amorphous InGaZnO4 of low density (4.75 g/cm³), O atom (neighbours Zn at 2.01 Å (which has 3 O), Ga at 2.03 Å (3 O), In at 2.16 Å (5 O), In at 2.40 Å (6 O); 2.63 Å from the defect) at an O vacancy holding one H (charge -1; as H on metal; the missing O was bonded to 2 Ga and 1 Zn; nearest metals Zn at 1.7 Å, Ga at 1.7 Å, Ga at 2.9 Å, Ga at 3.5 Å and In at 3.8 Å)
functional: r²SCAN ΔSCF
remark: not checked against measurements; a learned potential made the glass; metals trap two of the electrons, and in HSE06 such forms are almost never as stable as charge +1; without the cell's charged background, about 0.2 eV higher per unit of positive charge
O 1s core-level shift (CLS) from the mean O binding energy in the pristine film: -0.35 eV